compound; system; functional; remark; result
wurtzite AlN with Sc on 16.7% of the cation sites; (0001) film at 0% biaxial strain, one quasi-random Al40Sc8N48 cell; r2SCAN+rVV10; -; "cell volume normalized per cation site 21.88 Å3; lattice constant ratio (c/a) 1.571; ⟨u⟩ 0.3871; in-plane film stress, averaged over the two in-plane directions (tensile > 0) 0.0 GPa"
Mo(110)/BCC Ta(110) coincidence interface doped with Al; minimum-energy site, one solute / 0.63 nm², 9:8 surface supercell match, θ = 19.5°, Ta strains 1.1% and 1.1%; r2SCAN; "an idealized interface, with no sites tried inside the Ta; an atom of the conductor has entered the other material"; "nearest Mo neighbor distance of the Al solute 2.58 Å; nearest Ta neighbor distance of the Al solute 2.69 Å; V_Vor(Al solute) 15.6 Å3"
gas-phase reaction Al(CH2CHCH2)(N(CH3)2)2 → Al(CH2CHCH)(N(CH3)2) + HN(CH3)2; -; transition-state theory on PBE0-D3(BJ) with Lindemann falloff; "the same calculation in ωB97M-V missed its lab check on main-group rates; the saddle lies below the separated products"; log10 of the rate coefficient in s⁻¹ at 300 °C with N₂ as bath gas at 100 Pa -0.5
CF adsorbed on Si(100)-(2×1), with one H on each dimer atom; coverage 0.85 per nm², reacted: its C on 2 Si, inserted into a surface bond, and in the surface 1 Si-Si bond opened; rev-vdW-DF2//r2SCAN+rVV10; not checked against measurements; reactive adsorption energy from the gas (negative if exothermic) -3.40 eV